First-principles data

BiInO₄ (space group Cmmm) by r2SCAN+D3(BJ) → cell volume per atom 13 Å^3/atom
LaMgNO (space group P4/mmm) by DFT (PBEsol) → cell volume per atom 15 Å^3/atom
InRu₃Ti₄ (space group P4/mmm) by DFT (PBEsol) → C33 272.4 GPa, C44 88.14 GPa, VRH Poisson's ratio 0.313, polycrystalline longitudinal elastic wave velocity vl 6.041 km s⁻¹, transverse acoustic velocity vT in polycrystalline form 3.151 km s⁻¹, Debye temperature from elastic wave velocities 424.6 K
ordered Sn₀.₁₂₅Ge₀.₂₅Si₀.₆₂₅ (space group P-42m), -1% uniaxial strain along [001] by GFN1-xTB (tight binding) → strain energy 0.500 meV/atom, uniaxial stress σ (positive in tension) -0.686 GPa
CuAgO₂ (space group Pmna) by HSE06 hybrid DFT (remark: doubtful: the run may have ended in a false, metastable or unconverged electronic or spin state) → calculated energy band gap 0.0 eV
HfPtSe2Te2 (space group Pm) by rVV10 → cell volume per atom 27 Å^3/atom
Zn₅BeS₄Se₂ (space group P3m1) by DFT (PBEsol) (remark: without LO-TO splitting) → top zone-centre optical mode 587 cm^-1
Hg₄SnSe₅ (space group I-4), on the lattice of SnCd4Se5 by DFT-LDA → calculated energy band gap 0.5 eV
SnMnNa₂I₆ (space group R3) by DFT-LDA → maximum spin magnetic moment on a single atom 4.208 μB, hole eff. mass (directional harmonic avg.) 0.548 m0
Ag2ZnTiS4 (space group I-4) by ωB97X → calculated direct band gap 7.238 eV
Sc₃As₂S (space group Immm), at 20 GPa by HSE06 hybrid DFT → cell volume per atom 17 Å^3/atom
AcCsF₄ (space group P4/mmm), +2% uniaxial strain along [001] by DFT (PBEsol) → min. optical phonon freq. at Γ (imag. as negative) 59.04 cm^-1, relative permittivity εr (electronic contribution, averaged over directions) 2.386, isotropically averaged refractive index n(λ → ∞) 1.545, birefringence Δn (ne − no) -0.007
NiNb (space group P4/mmm), on the lattice of VNi by SOGGA11 → min. optical phonon freq. at Γ (imag. as negative) 202.0 cm^-1
SnAgY₂ (space group P4/mmm) by WC (remark: doubtful: it includes the strain energy of another functional's geometry) → E_form -0.6 eV/atom
Ti₈CN (space group Fm-3m) by OFR2 → cell volume per atom 15 Å^3/atom
NbScO₄ (space group I4₁/a) by PET-OMAD-S (machine-learned potential) → cell volume per atom 11 Å^3/atom
Cd3Hg2Se2Te3 (space group R3m) by HSE06 hybrid DFT → calculated energy band gap 0.4 eV
ordered ZnGa₀.₅Al₁.₅O₄ (space group R-3m), -1.2% biaxial strain in the (0001) plane by r2SCAN meta-GGA → ε⊥ (normal to the (0001) plane) 0.690 %
InY₂N (space group C2/m) by SOGGA → cell volume per atom 20 Å^3/atom
Cd₆BeSeTe₆ (space group R3m) by HSE06 hybrid DFT → calculated energy band gap 1.4 eV
In6As5Sb (space group P-4m2) by PET-OMat-S (machine-learned potential) (remark: without LO-TO splitting) → top zone-centre optical mode 208 cm^-1
NiRh₃Ca₂ (space group R-3m) by PET-OMat-S (machine-learned potential) → G_VRH 54.35 GPa, Young's modulus (Voigt–Reuss–Hill average) 140.7 GPa, C11 199.6 GPa, C12 89.49 GPa, C13 66.14 GPa, C33 187.7 GPa
ordered Mg₀.₅Cd₀.₅Se₀.₅Te₀.₂₅S₀.₂₅ (space group P1) by HSE06 hybrid DFT → calculated energy band gap 2.4 eV
CuW₂Ta₂ (space group C2/m) by r2SCAN+SOC → calculated energy band gap 0.0 eV